{"formula": "Na2PdCl6", "case": "sheet", "xc": "optB86b-vdW", "calculated widest gap in the density of states around EF [eV]": 1.855, "calculated HOMO-LUMO energy gap ΔEHL [eV]": 1.855}